{"formula": "WNb", "sg": "P4/mmm, tetragonal", "xc": "DFT (PBEsol)", "calculated density [g/cm^3]": 13.66, "mean NN distance [Å]": 2.667, "a [Å]": 2.667, "c [Å]": 4.729, "mean Nb-site bond distance (CN = 12) [Å]": 2.906}